shorted metal-ferroelectric-metal structure of Pca2_1 Hf₀.₅Zr₀.₅O₂(001) with W(110) as top and bottom electrodes, 8 cation planes thick, ordered alloy, bcc W strained to fit the film, abrupt single-domain model, polarization counted from cubic fluorite, with 1/6 O removed for each outermost cation at its top interface; TASK on r²SCAN+rVV10 geometries (remark: not checked against measurements; such voltages were far off in lab checks, mostly with the wrong sign); built-in voltage V_bi (top minus bottom electron barrier, D = 0): -0.10 V
a shorted capacitor of wurtzite Al0.67Sc0.33N (0001) between Pt(111) electrodes, 8 cation planes thick, ordered alloy with zigzag chains of the rarer cation, fcc Pt strained to fit the film, abrupt single-domain model, with 2/3 N added for each outermost cation at its top interface; r²SCAN+rVV10 (remark: not checked against measurements; an electrode reconstructed; such voltages were far off in lab checks, mostly with the wrong sign); built-in voltage V_bi (top minus bottom electron barrier, D = 0): 0.30 V
shorted PbTiO₃ FeCAP (P4mm phase, (001) orientation) with RuO₂-terminated SrRuO₃(001) on both sides, 17 cation planes thick, ending in PbO, cubic perovskite SrRuO3 strained to fit the film, abrupt single-domain model, with Ba in place of all the outermost cations at its top interface; TASK on r²SCAN+rVV10 geometries (remark: not checked against measurements; carriers spilled into the film in r2SCAN+rVV10, so barriers and fields reflect a pinned band edge, not the interface; sensitive to spin; a band edge is near the Fermi level in r2SCAN+rVV10, so carriers may spill into the film; such voltages were far off in lab checks, mostly with the wrong sign); built-in voltage V_bi (top minus bottom electron barrier, D = 0): -0.13 V
shorted metal-ferroelectric-metal structure of Pca2_1 Hf₀.₅Zr₀.₅O₂(001) with Mo(110) as top and bottom electrodes, 8 cation planes thick, ordered alloy, bcc Mo strained to fit the film, abrupt single-domain model, polarization counted from cubic fluorite, with 1/2 F added for each outermost cation at its top interface; LDA on r²SCAN+rVV10 geometries (remark: not checked against measurements; such voltages were far off in lab checks, mostly with the wrong sign); built-in voltage V_bi (top minus bottom electron barrier, D = 0): -0.01 V
shorted metal-ferroelectric-metal structure of Pca2_1 Hf₀.₅Zr₀.₅O₂(111) with Ru(0001) as top and bottom electrodes, 6 cation planes thick, ordered alloy, hcp Ru strained to fit the film, abrupt single-domain model, polarization counted from cubic fluorite, with W in place of all the outermost cations and 1 O added for each outermost cation at its top interface; r²SCAN+rVV10 (remark: not checked against measurements; such voltages were far off in lab checks, mostly with the wrong sign); built-in voltage V_bi (top minus bottom electron barrier, D = 0): -0.34 V
ferroelectric t-PbTiO₃(001) (P4mm) between (001)-oriented platinum plates with no voltage across them, 17 cation planes thick, ending in PbO, fcc Pt strained to fit the film, abrupt single-domain model, with La in place of all the outermost cations at its top interface; LDA on r²SCAN+rVV10 geometries (remark: not checked against measurements; carriers spilled into the film in r2SCAN+rVV10, so barriers and fields reflect a pinned band edge, not the interface; a band edge is near the Fermi level in r2SCAN+rVV10, so carriers may spill into the film; such voltages were far off in lab checks, mostly with the wrong sign); built-in voltage V_bi (top minus bottom electron barrier, D = 0): -0.46 V
short-circuited TiN(001)/BaTiO₃(001)/TiN(001) heterostructure with BaTiO₃ in the tetragonal P4mm phase, 16 cation planes thick, ending in TiO2 below and BaO above, rock-salt TiN strained to fit the film, abrupt single-domain model; r²SCAN+rVV10 (remark: not checked against measurements; the electrode is strained by up to 6.1%; carriers spilled into the film in r2SCAN+rVV10, so barriers and fields reflect a pinned band edge, not the interface; rough, as the potential in the film isn't linear; such voltages were far off in lab checks, mostly with the wrong sign); built-in voltage V_bi (top minus bottom electron barrier, D = 0): -0.29 V
ferroelectric t-PbTiO₃(001) (P4mm) between (001)-oriented vanadium plates with no voltage across them, 16 cation planes thick, ending in TiO2 below and PbO above, bcc V strained to fit the film, abrupt single-domain model; RPBE on r²SCAN+rVV10 geometries (remark: not checked against measurements; the electrode is strained by up to 7.9%; carriers spilled into the film in r2SCAN+rVV10, so barriers and fields reflect a pinned band edge, not the interface; sensitive to the k-mesh; such voltages were far off in lab checks, mostly with the wrong sign); built-in voltage V_bi (top minus bottom electron barrier, D = 0): 0.20 V